Simulation summary

PET-OMat-S (machine-learned potential) predicts that In₂BAlSb₂P₂ (P1, no. 1) (remark: without LO-TO splitting) has a highest Γ-point phonon frequency of 640 cm^-1.
r2SCAN meta-GGA predicts that MgNb₂Ti (P4/mmm, no. 123) has a ΔHf of 0.13 eV per atom.
GGA-PBEsol gives MgSnTe (F4̄3m, no. 216) a lowest optical-branch frequency at the BZ center (negative for an imaginary mode) of -60.38 cm^-1.
r2SCAN meta-GGA gives ordered Al₀.₅In₀.₅O (I4mm, no. 107) (remark: doubtful) a hole conductivity effective mass (directional harmonic mean) of 0.803 m0.
HSE06 hybrid DFT predicts that Mo₂B₃ (Imm2, no. 44) has a θD from elastic constants of 849.3 K.
GGA-PBEsol predicts that ordered AlP₀.₆Sb₀.₄ (R3m, no. 160) has a ΔHf of -0.32 eV per atom.
BEEF-vdW predicts that ordered Mg₀.₅Zn₀.₅O (P4/mmm, no. 123) (uniaxial ε_[110] = +3%, ε⊥ = 0) has an energy relative to the unstrained structure of 5.479 meV per atom and an axial stress under uniaxial loading (tensile positive) of 5.874 GPa.
HISS gives Pb₃SnS₄ (P4/mmm, no. 123) (remark: doubtful: differences from other cells or methods may come from unequal k-meshes, smearings or other settings) a computed direct gap Eg,dir of 0.432 eV.
r2SCAN meta-GGA predicts that NaAgF₂ (P2₁/m, no. 11) (under uniaxial strain of +2% in the [100] direction) has a static dielectric constant of 8.7.
GGA-PBEsol gives Na₂HgBr₂Cl₂ (Cmmm, no. 65) (remark: doubtful) a hole conductivity effective mass (directional harmonic mean) of 1.044 m0.
BEEF-vdW predicts that YInSc2Al2N6 (Cm) has a computed direct gap Eg,dir of 1.650 eV.
PET-OMat-S (machine-learned potential) predicts that HfNbGe₂ (Imm2, no. 44) has a lowest optical-branch frequency at the BZ center (negative for an imaginary mode) of 74.36 cm^-1.
HSE06 hybrid DFT predicts that Zr₂NbAg (P4/mmm, no. 123) (remark: doubtful: it includes the strain energy of another functional's geometry) has a ΔHf of 0.02 eV per atom.
r2SCAN meta-GGA predicts that BiInO₃ (Cm, no. 8) has a computed band-gap energy of 2.84 eV.
GAM predicts that ZrMo₃B₄ (Pmm2, no. 25) has a N(E) within ~0.2 eV of EF of 0.383 states/eV per atom.
GGA-PBEsol predicts that TlInBr₃ (R3, no. 146) has a static dielectric constant of 15.0.
r²SCAN+rVV10 predicts that ordered Ga₀.₅Al₀.₅Se₀.₅S₀.₅ (P3m1, no. 156) ((0001)-plane biaxial strain: -3%, cell clamped out of plane) has an energy relative to the unstrained structure of 19.86 meV per atom and a ⟨σ∥⟩ (tension positive) of -4.832 GPa.
r²SCAN+D3(BJ) predicts that InGa₂Te₂Se (Cm, no. 8) (-1.5% biaxial strain parallel to (001)) has a lowest optical-branch frequency at the BZ center (negative for an imaginary mode) of 36.43 cm^-1.
PET-OMAD-S (machine-learned potential) predicts that CaZnBi (I4/mmm) has a bulk modulus B of 42 GPa.
r2SCAN meta-GGA gives HfSc3Ta4Ga4 (I4mm) (-4.5% uniaxial strain along [100], other dimensions held) (remark: without LO-TO splitting) a highest Γ-point phonon frequency of 283 cm^-1.
GGA-PBEsol gives K₂PdS₂ (Cmc2₁, no. 36) a G_VRH of 14.43 GPa, a VRH Young's modulus of 38.20 GPa, a Voigt-Reuss-Hill Poisson ratio ν_VRH of 0.324, a longitudinal sound speed in the polycrystalline material of 4.036 km s⁻¹ and an isotropic aggregate VS of 2.060 km s⁻¹.
DFT-LDA gives TlAlS₂ (I4̄m2, no. 119) a computed direct gap Eg,dir of 1.836 eV.
GGA-PBEsol predicts that CsPbIrH₆ (P3m1, no. 156) has a lowest optical-branch frequency at the BZ center (negative for an imaginary mode) of 49.62 cm^-1, an ε∞ (isotropic average) of 5.340, a mean long-wavelength refractive index of 2.311 and a Δn (ne − no) of -0.499.
vdW-DF predicts that SnFBr (C2/m, no. 12) (pressure: 8 GPa) has a lowest optical-branch frequency at the BZ center (negative for an imaginary mode) of 61.67 cm^-1.